Computed values

Si in Fd-3m, ordered alloy with Ga on 1 of 16 Si sites, neutral Si15Ga cell of symmetry F-43m, in tension along [111], other stresses relaxed
functional: DFT-r2SCAN
Cauchy stress at 15% tensile strain: 19.6 GPa
Cauchy stress at 17.5% tensile strain: 20.8 GPa
Cauchy stress at 20% tensile strain: 20.8 GPa
Cauchy stress at 22.5% tensile strain: 20.2 GPa

aluminum in Fm-3m, uniaxial tension along [111] superimposed on a constant hydrostatic pressure of 8 GPa, other stress components relaxed, stress and strain relative to the hydrostatic state
functional: DFT-PBEsol
Cauchy stress at 15% tensile strain: 14.8 GPa
Cauchy stress at 17.5% tensile strain: 16.1 GPa

copper in Fm-3m, uniaxial tension along [111] superimposed on a constant hydrostatic pressure of 8 GPa, other stress components relaxed, stress and strain relative to the hydrostatic state
functional: RPBE
remark: past the first instability in r2SCAN
Cauchy stress at 12.5% tensile strain: 20.6 GPa
Cauchy stress at 15% tensile strain: 22.7 GPa
Cauchy stress at 17.5% tensile strain: 24.3 GPa
Cauchy stress at 20% tensile strain: 25.4 GPa
Cauchy stress at 22.5% tensile strain: 26.1 GPa
Cauchy stress at 25% tensile strain: 26.3 GPa

tantalum in Im-3m, [100] tensile test under a steady hydrostatic tensile preload of 2 GPa, otherwise free to deform, stress and strain zeroed after preloading
functional: DFT-PBEsol
Cauchy stress at 15% tensile strain: 14.3 GPa
Cauchy stress at 16.7% tensile strain: 14.6 GPa
Cauchy stress at 17.5% tensile strain: 14.6 GPa
Cauchy stress at 18.8% tensile strain: 14.1 GPa
Cauchy stress at 20% tensile strain: 13.2 GPa